First-principles data

formula  space group  system  experiment  functional  remark  result
B1 KCl  -  -  formation enthalpy -436.5 kJ/mol (298 K)  LDA  -  ΔEf -2.13 eV/atom
La3Ga5VO14  P321  -  -  PBE+U  -  net magnetization 0.04 Bohr magnetons per atom
BaIn2Si2  P4mm  -  -  PBEsol  -  calculated density 4.552 g/cm3; mean nearest-neighbor separation 2.853 Å; lattice parameter a 4.469 Å; cell length c 7.730 Å; mean distance d_avg of the 9 nearest atoms from the Ba site 3.489 Å
MoTiSe4  -  two-dimensional structure, lattice parameters set to HfTiSe4 values  -  PBE  -  calculated electronic band gap 0.00 eV
hcp Li  P63/mmc  -  -  PBEsol  -  electronic DOS in a window of about ±0.2 eV centered on the Fermi energy 0.491 states/eV per atom; average vF 7.873 10⁵ m/s
WSnSi  Cmcm  -  -  MACE-MPA-0 (machine-learned potential)  without LO-TO splitting  highest phonon wavenumber at q = 0 (without LO–TO splitting) 289 cm-1
BaNb2V2O11  R-3m  -  -  PBE+U  -  net magnetization 0.00 Bohr magnetons per atom
Pb2HfTiO6  P4/mmm, no. 123  -  -  r²SCAN+rVV10  -  hole effective mass (harmonic mean over directions) 0.455 m_0
LaYN2  C2/m  -  -  LDA  doubtful: the gap is so narrow that the bands may be crossed or inverted  calculated electronic band gap 0.08 eV
Hf3Co3GeSi2  P-6, no. 174  -  -  PBE  -  electronic DOS in a window of about ±0.2 eV centered on the Fermi energy 0.645 states/eV per atom
PbHgS2  P3m1  -  -  WC  doubtful  me* 0.22 m_0
CoNi3Ge2Si2  Pm, no. 6  biaxial ε∥ = +2.4%, (001) plane  -  PBEsol  -  maximum first-shell Ge–neighbour separation r_max 2.834 Å; (001) out-of-plane strain -2.365 %
B4N3As  Cm, no. 8  -  -  GFN1-xTB (tight binding)  -  calculated electronic band gap 2.22 eV
MoGeO4  Cmmm  -  -  SCAN  -  calculated electronic band gap 0.00 eV
TlI  Fm-3m  -  TlI (Cmcm): bulk modulus 17.1 GPa  PBE  doubtful  incompressibility 14 GPa
CdZnSe2  P-4m2, no. 115  -  -  PBE  -  ΔEf -0.66 eV/atom
Co2NiCu  P-6m2  -  -  MACE-MPA-0 (machine-learned potential)  without LO-TO splitting  highest phonon wavenumber at q = 0 (without LO–TO splitting) 262 cm-1
zircon-type ScPO4  I41/amd, no. 141  -  -  MACE-MPA-0 (machine-learned potential)  -  ΔEf -3.07 eV/atom
Cs2PbGeO4  C2, no. 5  -  -  LDA  -  me* 1.27 m_0
MgAg2SiSe4  I-4, no. 82  lattice parameters set to MgAg2SiS4 values  -  HSE06@PBE  -  calculated smallest direct gap 2.670 eV
SnMgO2  P4mm  -  -  PBE+D3(BJ)  -  calculated density 4.251 g/cm3; mean nearest-neighbor separation 2.055 Å; lattice parameter a 3.865 Å; cell length c 4.577 Å; mean distance d_avg of the 4 nearest atoms from the Mg site 2.001 Å
SiGe  Pmma, no. 51  biaxial ε∥ = -1.2%, (100) plane  -  PET-MAD-S 1.6 (machine-learned potential)  -  lowest ω_opt(Γ) (< 0 if imaginary) 109.2 cm-1
NbW2MoS8  P-6m2, no. 187  -  -  PBE+D3(BJ)  doubtful  electronic DOS in a window of about ±0.4 eV centered on the Fermi energy 0.187 states/eV per atom
GeSb2Se4  -  two-dimensional structure, uniaxial strain of -2% in the sheet plane, transverse to the shortest primitive vector  -  LDA  doubtful  CBM depth below vacuum 4.69 eV
CdZn3SSe3  R3m, no. 160  -2% [1-100] uniaxial strain  -  LDA  -  me* 0.10 m_0
cubic Na2MoO4  -  +1% [001] uniaxial strain  unstrained Na2MoO4 (Fd-3m): optical gap 4.57 eV (absorption edge from [F(R)hv]^2 plot, UV-Vis diffuse reflectance)  PBEsol+U  -  calculated smallest direct gap 4.806 eV
La5ScO9  R3  -  -  PBE  -  mean atomic volume 16.3 Å³/atom
Ag3CuNi2Sn2  Pm, no. 6  -  -  r2SCAN  -  mean atomic volume 15.8 Å³/atom
InGaAs2  P3m1, no. 156  -  -  r2SCAN  doubtful: it includes the strain energy of another functional's geometry  ΔEf -0.39 eV/atom
Ni2GeSi  Pmn21  -1.2% uniaxial strain along [001]  -  PBEsol  -  electronic DOS in a window of about ±0.2 eV centered on the Fermi energy 0.273 states/eV per atom
CdZnSSe  R3m, no. 160  -  -  MACE-MPA-0+D3(BJ) (machine-learned potential)  -  elastic stiffness c44 14.64 GPa
MnCoPdNi  Pmm2, no. 25  -  -  LDA  -  electronic DOS in a window of about ±0.2 eV centered on the Fermi energy 1.060 states/eV per atom; average vF 2.227 10⁵ m/s; degree of spin polarisation around EF -37.94 %; maximum local spin moment 3.266 Bohr magnetons